Simulation summary

Task: estimate the r²SCAN+rVV10 with HSE06 band edges result for an As self-interstitial in CuAu-type In0.5Ga0.5As.
Answer: ε(1+/0) − E_v 0.54 eV and donor ionization energy (1+/0) 0.17 eV

Q: What does r²SCAN+rVV10 give for a random alloy of W0.65Pt0.35Se2 in #194 (remark: The cell didn't keep the structure that is given, since its atoms moved up to 1.4 Å from their sites, so its values are those of a distorted form)?
A: The ⟨W–Se⟩ bond length is 2.55 Å and the ⟨Pt–Se⟩ bond length is 2.68 Å.

Task: estimate the r2SCAN meta-GGA result for a neutral Cu vacancy in La2CuO4 in Cmce (Cu-rich).
Answer: energy of formation 1.38 eV

Q: What does r2SCAN meta-GGA give for CuSnIrS4(101) in #74 (Cu termination above 2 S)?
A: The workfunction is 6.00 eV.

Task: estimate the r2SCAN meta-GGA result for ScHfCoIr in #216.
Answer: magnetic moment at the Sc site -0.12 μ_B, magnetic moment at the Hf site -0.13 μ_B, magnetic moment at the Co site 1.51 μ_B and magnetic moment at the Ir site 0.18 μ_B

Q: What does r²SCAN with HSE06 band edges give for a missing O atom in Ba4Hf3O10 in #139 (reduced coordinates (0, 0, 0.07), position 4e) (remark: further charges may be stable)?
A: The FWHM at 300 K of the luminescence from hole capture by a centre of charge +1 is 0.59 eV.

Task: estimate the r²SCAN+rVV10 with HSE06 band edges result for La on Ca's site in SrCa2P2 in P-3m1 (in the growth that favours it most) (remark: further charges may be stable).
Answer: formation energy in the +1 charge state with the Fermi level at the valence band maximum -1.08 eV

Task: estimate the r2SCAN meta-GGA result for Ba2In(001) in #62 (Ba termination above In).
Answer: half the trace of the surface stress tensor (tensile positive) 0.3 N/m